{"compound": "InGaPAs", "space_group": "R3m", "system": "-4.5% biaxial strain in the (0001) plane", "method": "GGA-PBEsol", "E_strained − E_unstrained [meV atom⁻¹]": 46.53, "avg. in-plane stress (+ = tension) [GPa]": -7.334}
{"compound": "trigonal Se", "space_group": "P3121", "system": "-2% biaxial strain in the (0001) plane", "method": "rev-vdW-DF2", "E_strained − E_unstrained [meV atom⁻¹]": 3.048, "avg. in-plane stress (+ = tension) [GPa]": -0.627}
{"compound": "rhombohedral scandium aluminum nitride (ScAlN2)", "space_group": "R-3m", "system": "(0001)-plane biaxial strain: +3%", "method": "MACE-MPA-0 (machine-learned potential)", "E_strained − E_unstrained [meV atom⁻¹]": 28.50, "avg. in-plane stress (+ = tension) [GPa]": 14.42}
{"compound": "scheelite VLuO4", "system": "(110)-plane biaxial strain: +1.2%", "method": "r2SCAN-L", "E_strained − E_unstrained [meV atom⁻¹]": 2.130, "avg. in-plane stress (+ = tension) [GPa]": 2.857}